Simulation summary

Formula	System	Theory	Remark	Lowest-energy charge state throughout the 4H-SiC gap [e]
Si dangling bond (backed by three C) with added SH near the interface of SiO2 on the polar faces of 4H-SiC	0.8 Å inside 4H-SiC from interface 1, SiO2/4H-SiC on the (0001) Si face	r²SCAN	one site in one model; shallow levels aren't counted; a lower structure may be missing; the passivant also bonds to other atoms	0.00